compound, space group, functional, result
NaCeSe2, R-3m, r2SCAN+rVV10, d ln M/d ln V 0.07; bulk modulus (K) 37.7 GPa
VWMo4, Cmmm, DFT (r2SCAN), ρλ along the worst axis 8.72 ×10⁻¹⁶ Ω m²